First-principles data

TiMnFe4 (F-43m), neutral Fe vacancy, 24-atom cell, from the pure elements
functional: SevenNet-l3i5 (machine-learned potential)
ΔE_f: 1.21 eV

rhombohedral NbBe3 (R-3m, rhombohedral), neutral vacant Nb site (16-fold site), Nb-rich environment, 48 atoms per supercell
functional: r2SCAN-L
remark: doubtful: it includes the strain energy of another functional's geometry
ΔE_f: 3.64 eV

monoclinic AlGa4InSb6 (Cm, monoclinic), neutral Ga-on-Sb antisite (site 3 of 4), supercell size: 36 atoms, reference: pure elements
functional: PBEsol
remark: doubtful
ΔE_f: 1.09 eV

trigonal IrAg2F6 (P-31m, trigonal), neutral vacant Ag site, supercell size: 27 atoms, reference: pure elements
functional: r2SCAN
remark: doubtful
ΔE_f: 0.27 eV

orthorhombic Pd2O3 (Cmmm, orthorhombic), neutral C interstitial defect, Pd-rich environment, 30 atoms per supercell
functional: optB88-vdW
remark: doubtful: it includes the strain energy of another functional's geometry
ΔE_f: 2.13 eV

monoclinic PbCdK2O4 (P2/m, monoclinic), neutral Xe interstitial defect, supercell size: 32 atoms, reference: pure elements
functional: r2SCAN
remark: doubtful
ΔE_f: 5.46 eV

CaPtPdGa2 (P4/nmm), neutral Ga vacancy (5-fold site), 30-atom cell, from the pure elements
functional: r2SCAN
ΔE_f: 1.84 eV

tetragonal GaIrY2 (P4/mmm, tetragonal), neutral N interstitial defect, supercell size: 32 atoms, reference: pure elements
functional: PBEsol
ΔE_f: -1.94 eV

monoclinic Ga3PAs2 (Pm, monoclinic), neutral vacant As site (site 2 of 4), supercell size: 24 atoms, reference: pure elements
functional: PBEsol
ΔE_f: 2.88 eV

tetragonal Cu2PrGe2 (I4/mmm, tetragonal), neutral vacant Pr site, supercell size: 25 atoms, reference: pure elements
functional: r2SCAN
remark: doubtful: it includes the strain energy of another functional's geometry
ΔE_f: 4.63 eV

Rb5CoTeO2 (P4/mmm), neutral Rb vacancy (10-fold site), 36-atom cell, from the pure elements
functional: PBEsol
ΔE_f: 0.88 eV

MgPd9Cu2 (P4/mmm), neutral Mg-on-Pd antisite (site 1 of 4), 48-atom cell, from the pure elements
functional: HSE06
remark: doubtful: it includes the strain energy of another functional's geometry
ΔE_f: -1.11 eV